## MgGa3 (#221)
DFT-HSE06 results
density of states within about 0.2 eV of the Fermi level: 0.308 states/eV per atom
mean Fermi velocity: 14.22 10⁵ m/s

## TiPdIn (P63/mmc), (10-10) surface, 16.0 Å film
DFT-r2SCAN results
surface energy: 1.72 J/m2

## α-MoB2 (P6/mmm), neutral B vacancy, 24-atom cell, Mo-rich
DFT-PBEsol results
defect formation energy: -0.80 eV

## Al3BP3As (Pmm2), Si substituting for P (next to 2 Al and 2 B), 1 in 12
DFT-HSE06 results
substitution energy: 1.85 eV

## Li3Sb (#71)
DFT-r2SCAN results
remark: doubtful
static permittivity: 21.7

## TiTe (#129), two-dimensional (2D) nanosheet, number of layers: 1
r2SCAN+D3(BJ) results
cleavage energy: 0.62 J/m2

## (11-20)-oriented La2CuSi surface (#160), 4.2 Å thick film
DFT (LDA) results
work function: 3.06 eV

## (010)-oriented GaBiO4 surface (#65), 10.1 Å thick film
v2-sregTM results
electron affinity: 7.36 eV

## (110)-oriented Pd4AuCu surface (#123), 11.7 Å thick film
WC results
work function: 5.21 eV

## delta-MoN (#186), substitutional lithium impurity at the molybdenum site (LiMo) (site 1 of 2), 1-in-16 replacement
DFT-PBEsol results
remark: doubtful: a reported test of magnetic order or of stability may not show what is said of it
substitution energy: -0.42 eV

## (11-20)-oriented TiNbMo4Ru2 surface (#166), 6.6 Å thick film
HISS results
remark: doubtful: it includes the strain energy of another functional's geometry
surface energy: 2.87 J/m2

## Pb3S2Se (P21/m), (100) surface, 14.6 Å film
LAK results
remark: doubtful: it includes the strain energy of another functional's geometry
surface energy: 0.35 J/m2